First-principles data

ZrCuAl in No. 187
functional: PBEsol
density of electronic states g(E) within roughly 0.4 eV on either side of the Fermi level: 0.630 states/eV per atom
G$_{VRH}$: 56.73 GPa
E$_{Hill}$: 147.2 GPa
stiffness matrix element C11: 221.9 GPa
stiffness matrix element C12: 71.80 GPa
stiffness matrix element C13: 108.6 GPa

RbKAuBi in No. 11
functional: HSE06
calculated minimum vertical band gap: 1.474 eV

NiSi2 in Fm-3m, +2.4% biaxial strain in the (111) plane
functional: GFN1-xTB (tight binding)
lowest optical-branch frequency at the BZ center (negative for an imaginary mode): 150.4 1/cm

Mg$_{4}$LaY in No. 216, -4.5% biaxial strain in the (110) plane
functional: HSE06
lowest optical-branch frequency at the BZ center (negative for an imaginary mode): 55.58 1/cm

ordered Al$_{0.25}$Ga$_{0.75}$N in No. 8
functional: HSE06
remark: doubtful: it includes the strain energy of another functional's geometry
mixing energy relative to AlN and GaN in the P63mc structure: 4.689 meV per atom

Ti$_{6}$O in No. 162, +2% uniaxial strain along [11-20]
functional: PBEsol
lowest optical-branch frequency at the BZ center (negative for an imaginary mode): 143.2 1/cm

YGe$_{2}$NbO$_{8}$ in No. 82
functional: CAM-B3LYP
lowest optical-branch frequency at the BZ center (negative for an imaginary mode): 162.5 1/cm

RbScGeCl6 in P312, -2.25% biaxial strain in the (10-10) plane, other dimensions held
functional: PBEsol
remark: doubtful: two programs disagree under PBEsol
E(ε) − E(0): 3.514 meV per atom

Be$_{4}$Te$_{3}$O in No. 38
functional: r²SCAN
mean atomic volume: 19.1 Å³ per atom

ordered Ta$_{0.25}$Nb$_{1.75}$Pt in No. 107
functional: PBEsol
density of electronic states g(E) within roughly 0.4 eV on either side of the Fermi level: 0.811 states/eV per atom
G$_{VRH}$: 65.79 GPa
E$_{Hill}$: 179.3 GPa
highest Γ-point phonon frequency of the simulation cell: 236.8 1/cm
mixing energy relative to Nb$_{2}$Pt and Ta$_{2}$Pt in the P4/nmm structure: 4.446 meV per atom
Poisson's ratio (Voigt–Reuss–Hill average): 0.363

LaSnSbS$_{6}$ in No. 149
functional: PBEsol
remark: doubtful
average electron effective mass: 0.45 m0

Li$_{3}$YSc$_{2}$S$_{3}$Te$_{3}$ in No. 157, -1.6% biaxial strain in the (10-10) plane
functional: HSE06
mean atomic volume: 24.1 Å³ per atom

AlBN2 in P3m1, at 10 GPa
functional: PET-OMat-S (machine-learned potential)
average κ$_{L}$ at 300 K: 42.27 W/(m·K)
κ$_{L}$ (⊥ c, 300 K): 37.51 W/(m·K)
lattice contribution to the c-axis thermal conductivity at 300 K: 51.78 W/(m·K)
average lattice thermal conductivity of the isotopically pure crystal at 300 K: 42.75 W/(m·K)

Ti$_{5}$Zn in No. 123
functional: PBEsol
stiffness matrix element C33: 144.9 GPa
stiffness matrix element C44: 69.55 GPa
isotropically averaged Drude plasma energy: 4.026 eV
in-plane Drude plasma frequency: 4.234 eV
Drude plasma frequency for light polarized along c: 3.574 eV
bulk resistivity × MFP, directional mean: 8.792 10⁻¹⁶ Ω m²

Ta$_{2}$AgPt$_{5}$ in No. 123
functional: PBEsol
mean atomic volume: 15.5 Å³ per atom

LaH$_{2}$Br in No. 166
functional: LDA
lowest optical-branch frequency at the BZ center (negative for an imaginary mode): 42.49 1/cm

Zr4PdAg in Cmmm
functional: SevenNet-l3i5 (machine-learned potential)
remark: without LO-TO splitting
ω$_{max}$(Γ): 186 1/cm

Li$_{2}$ZrCl$_{6}$ in No. 148
functional: SevenNet-l3i5+D3(BJ) (machine-learned potential)
remark: without LO-TO splitting
ω$_{max}$(Γ): 339 1/cm

Cu2NiSiO4 in P2/m
functional: PBEsol
bulk modulus B: 187 GPa

Ta$_{5}$Co in No. 12
functional: PET-OMat-S (machine-learned potential)
G$_{VRH}$: 53.69 GPa
E$_{Hill}$: 147.5 GPa
Poisson's ratio (Voigt–Reuss–Hill average): 0.374
aggregate compressional wave velocity V$_{P}$: 4.121 km s⁻¹
aggregate shear-wave velocity V$_{S}$: 1.849 km s⁻¹
θ$_{D}$ from the mean sound velocity: 241.6 K

ordered Ga$_{0.2}$Sc$_{0.8}$N in No. 44
functional: PBEsol
calculated minimum vertical band gap: 2.526 eV

Al$_{2}$SnO$_{5}$ in No. 63
functional: HSE06
calculated E$_{gap}$: 5.10 eV

In$_{4}$PNSb$_{2}$ in No. 160
functional: PBEsol
density of electronic states g(E) within roughly 0.2 eV on either side of the Fermi level: 0.196 states/eV per atom

Sc$_{2}$PtPd in No. 225
functional: PBEsol
density of electronic states g(E) within roughly 0.2 eV on either side of the Fermi level: 0.669 states/eV per atom
Fermi velocity averaged over the Fermi surface: 5.643 10⁵ m/s
isotropically averaged Drude plasma energy: 6.025 eV
bulk resistivity × MFP, directional mean: 8.444 10⁻¹⁶ Ω m²

beta-V$_{2}$N in No. 162
functional: BLYP
remark: doubtful: it includes the strain energy of another functional's geometry
formation energy per atom: -0.89 eV per atom
experiment: formation enthalpy -264.5 kJ/mol (298 K)

Pt5Cu in Cmmm
functional: r²SCAN
formation energy per atom: -0.10 eV per atom

Li2TlPO4 in I-42m
functional: HSE06
lowest optical-branch frequency at the BZ center (negative for an imaginary mode): 45.81 1/cm

Ru$_{4}$Ni$_{3}$PdP$_{4}$ in No. 215
functional: HSE06
calculated E$_{gap}$: 0.00 eV

MgHg$_{2}$Pb$_{2}$S$_{5}$ in No. 44
functional: r²SCAN
remark: without LO-TO splitting
ω$_{max}$(Γ): 339 1/cm

SrCuSn2Si in I4mm
functional: optB86b-vdW
mean atomic volume: 23.1 Å³ per atom

CaAgSCl in R-3m
functional: PET-OMat-S+D3(BJ) (machine-learned potential)
mean atomic volume: 22.7 Å³ per atom

GeSn2Te3 in C2/m
functional: PET-OMat-S (machine-learned potential)
mean atomic volume: 30.8 Å³ per atom